{"compound": "beta-AlNi", "system": "+1% [111] uniaxial strain", "method": "DFT (PBE)", "unit-cell parameter a [Å]": 2.898, "density ρ [g/cm³]": 5.846, "⟨d_NN⟩ [Å]": 2.503, "minimum distance from Al to its nearest neighbors [Å]": 2.503, "longest Al–neighbour distance in the first coordination sphere [Å]": 2.530, "average lateral strain [%]": -0.192, "observed": "unstrained AlNi (CsCl type, Pm-3m): a = 2.88 Å (298 K); unstrained AlNi (B2, Pm-3m): density = 5.9 g/cm³"}